With r²SCAN+rVV10, we obtain for zircon-type ZrSiO4(100) on top of cubic CdF2(111) an interfacial work of separation of 1.11 J/m^2, a shortest interatomic distance across the interface of 2.13 angstrom and an interface dipole (ID) of 0.772 eV.